Simulation summary

Compound  Space group  System  Theory  Result
Mg$_{3}$Zn$_{5}$S$_{8}$  Pm, no. 6  -2% (100) biaxial strain  r2SCAN  volume 20.2 Å³ per atom
cubic LaAlO$_{3}$  Pm$\bar{3}$m, no. 221  under uniaxial strain of -3% in the [110] direction  r²SCAN+D3(BJ)  energy relative to the unstrained cell 12.13 meV/atom; uniaxial stress, positive in tension -12.28 GPa